With r2SCAN+rVV10, we obtain for triclinic Cu2Ga2TaSe5 in P1, no. 1 a volume of 21.2 Å³/atom. Calculations on triclinic GeTaWS7 in P1, no. 1 with r2SCAN+rVV10 yield a volume of 21.3 Å³/atom. Calculations on tetragonal Zn5CN2 in P-4m2, no. 115 with r2SCAN+rVV10 yield a volume of 13.6 Å³/atom. Calculations on rhombohedral Y2Mn3Ga in R-3m, no. 166 with r²SCAN yield a volume of 19.9 Å³/atom. Calculations on hexagonal SrVO3F in P-62c, no. 190 with r²SCAN yield a volume of 14.3 Å³/atom. With r2SCAN+rVV10, we obtain for orthorhombic Fe2SBr2 in Cmcm, no. 63 a volume of 24.6 Å³/atom. Calculations on monoclinic CoMn2O5 in Cc, no. 9 with r2SCAN+U yield a volume of 9.4 Å³/atom. With r2SCAN+U, we obtain for Ge2O in Immm a volume of 20.7 Å³/atom. Calculations on Bi2Ni2S5 in C2/m with r2SCAN+rVV10 yield a volume of 19.7 Å³/atom. With r²SCAN, we obtain for tetragonal YPdPt6Al4 in I-4m2, no. 119 a volume of 15.3 Å³/atom. With r2SCAN+rVV10, we obtain for AgAu2BiO in P-1 a volume of 18.8 Å³/atom. Calculations on monoclinic Ce2CoSe4 in Pc, no. 7 with r²SCAN yield a volume of 26.4 Å³/atom. With r²SCAN, we obtain for monoclinic NbSiO4 in C2, no. 5 a volume of 12.3 Å³/atom. Calculations on trigonal Nb2Rh2B3 in P-3, no. 147 with r²SCAN yield a volume of 11.5 Å³/atom. Calculations on cubic Fe4AlGeO8 in P213, no. 198 with r²SCAN yield a volume of 10.3 Å³/atom. With r2SCAN+rVV10, we obtain for Cs8AuTl6In5 in R-3 a volume of 43.1 Å³/atom.